Simulation summary

| formula | symmetry | case | theory | remark | result |
|---|---|---|---|---|---|
| Mo2ReS5Te | Cm | Sb substituting for Te, 1 in 4 | r2SCAN+D3(BJ) | - | cell parameter a 16.91 Å; cell parameter along the b axis 3.195 Å; c 6.648 Å; average of the 3 shortest interatomic distances from the doping site 2.743 Å; volume change per atom 0.015 % |
| V$_2$MoO$_6$ (vanadium molybdenum oxide) | P4$_2$/mnm | - | PET-OMat-S (machine-learned potential) | doubtful: it relaxed to a cell whose proportions differ from the given one's by over 8%; without LO-TO splitting | maximum zone-center phonon frequency (no LO-TO splitting) 768 cm-1 |
| TiNi2Te3 | P21/m | - | rev-vdW-DF2 | - | electronic DOS in a window of about ±0.4 eV centered on the Fermi energy 0.805 states/eV per atom |
| AgBiW$_2$O$_8$ (silver bismuth tungsten oxide) | I$\bar{4}$ | neutral hydrogen at an interstitial site (H$_{\mathrm{i}}$), 24-atom host supercell | GW (G0W0 from r2SCAN) | - | calculated maximum bandgap in the neighbourhood of the Fermi energy 2.413 eV; calculated electronic gap between occupied and empty levels 1.589 eV |
| Gd$_2$B$_3$C$_2$ | Cmmm | (010) surface, 20.5 Å slab | PBEsol | - | electronic DOS in a window of about ±0.2 eV centered on the Fermi energy 0.364 states/eV per atom; spin polarization near E$_F$ -17.50 %; largest local magnetic moment (spin contribution) 6.939 μB |
| Ir2SbAsTe2 | P21 | - | HSE06 | doubtful: two programs disagree under PBEsol | enthalpy of formation -0.6 eV/atom |
| Bi$_3$Te$_2$Se$_2$ | C2/m | (001) surface, 14.8 Å slab | TASK | - | electronic DOS in a window of about ±0.2 eV centered on the Fermi energy 0.322 states/eV per atom |
| InGaTe (indium gallium telluride) | P3m1 | (11$\bar{2}$0) surface, 6.2 Å slab | LDA | - | work function φ 4.0 eV |
| stannite CZGeS | - | W-for-Zn substitution (W_Zn), substitution level 1/4 | r2SCANh | doubtful: the moment doesn't fit the electron count, so bands are partly filled on this k-mesh | calculated electronic gap between occupied and empty levels 0.000 eV; total spin magnetic moment of the cell 1.5 μB; largest local magnetic moment (spin contribution) 1.023 μB |
| intermetallic Ti$_3$Mo$_2$Zn | P4/mmm | - | PET-OMat-S (machine-learned potential) | - | lowest optical-branch frequency at the BZ center (negative for an imaginary mode) 42.22 cm-1 |
| CaScCuS$_2$Te | Cmcm | neutral tellurium antisite on the sulfur site (Te$_{\mathrm{S}}$), supercell size: 36 atoms, reference: pure elements | PET-MAD-S 1.6+D3(BJ) (machine-learned potential) | - | defect formation energy 1.3 eV |
| LiRaFeF$_6$ (lithium radium iron fluoride) | P312 | - | PBEsol | - | B$_0$ 48 GPa |